DFT results

- amorphous InGaZnO4, metal with the most spin at an O vacancy holding two H (charge +1; with a neutral H atom or a hole on O): LAK on r2SCAN geometries (remark: not checked against measurements; a learned potential made the glass; the isotropic part lacks core polarization; such forms are almost never the stable ones; some sites aren't minima in HSE06; most sites ionize in HSE06) isotropic ⁶⁷Zn hyperfine coupling (mean over 5 sites where that is Zn) -63.0 MHz, isotropic ⁶⁷Zn hyperfine coupling (lowest of 5 sites where that is Zn) -88.0 MHz, isotropic ⁶⁷Zn hyperfine coupling (highest of 5 sites where that is Zn) -50.0 MHz, scatter (1σ) of the isotropic ⁶⁷Zn hyperfine coupling (over 5 sites where that is Zn) 15 MHz